Simulation summary

compound & symmetry & system & theory & remark & result & observed \\
\hline
MgZn5Se6 & R32 & - & LAK & - & V/N 25 Å3/atom & - \\
C6H6Cl6FeO9Ru2 & P-1 & under 0.5 GPa pressure & HSE06 hybrid DFT & - & maximum site-projected spin moment 3.551 Bohr magnetons & - \\
Cs2HgF6 & Fm-3m & - & DFT-LDA & - & ΔE_f -2.0 eV/atom & - \\
Ru2FeAl & Fm-3m & spins parallel & r2SCAN meta-GGA & - & maximum site-projected spin moment 3.029 Bohr magnetons & - \\
AlNb2Mo & Immm & - & r2SCAN meta-GGA & - & DOS within ~0.2 eV of E_F 0.770 states/eV per atom; Fermi velocity averaged over the Fermi surface 3.198 10⁵ m/s & - \\
CoCuAl12 & R-3 & - & MACE-MPA-0 (machine-learned potential) & without LO-TO splitting & maximum zone-center phonon frequency (no LO-TO splitting) 321 cm-1 & - \\
K2TaCl6 & Fm-3m & +0.5% biaxial strain in the (110) plane & DFT-LDA & - & DOS within ~0.2 eV of E_F 0.935 states/eV per atom & - \\
Pb3Hg2S4Se & I-4m2 & - & HSE06 hybrid DFT & - & ΔE_f -0.3 eV/atom & - \\
antimony(III) sulfide (Sb2S3) & R-3c & - & HSE06 hybrid DFT & - & theoretical E_g^dir 1.623 eV & Sb2S3 (Pnma): smallest direct gap = 1.72 eV (single crystal, optical absorption) \\
Sc2In2Al3Sb7 & Cm & - & DFT (PBEsol) & - & ΔE_f -0.2 eV/atom & - \\
Mg3Ni2In2 & R-3m & - & DFT-LDA & - & DOS within ~0.2 eV of E_F 0.331 states/eV per atom & - \\
Ni2CuIn5 & Imm2 & at 4 GPa & r2SCAN meta-GGA & - & V/N 19 Å3/atom & - \\